DFT results

Task: estimate the r²SCAN+rVV10 result for the reaction Si-O + NH3 → Si-NH2 + H-O of one molecule with one Si-O bond in organosilicate glass (SiCOH) with two methyl groups to three Si (modelled as Si27C18O45H54) (at one 1.61 Å bond picked as typical, with the attacked Si bonded to 4 O, and the leaving O to 2 Si at an angle of 139° to the bond, before the molecule comes) (remark: the glass is a bond-switching model).
Answer: atoms-in-molecules (AIM) charge on the Si undergoing attack 3.26 e and net atomic charge of the leaving O from Bader analysis -1.64 e

Task: estimate the r²SCAN+rVV10 result for the reaction Si-H + CH3OH → Si-OCH3 + H2 of one molecule with one Si-H bond in Si36N22C28H54 model of a-SiCN:H at 39 at% H (at one 1.49 Å bond picked for a low product, with the attacked Si bonded to 1 H, 1 N and 2 C, and the leaving H to 1 Si, at the transition state) (remark: the glass is a bond-switching model).
Answer: atoms-in-molecules (AIM) charge on the Si undergoing attack 2.88 e, net atomic charge of the leaving H from Bader analysis -0.62 e, Bader charge q of the O from the incoming molecule -1.28 e and net atomic charge of the transferred H from Bader analysis 0.56 e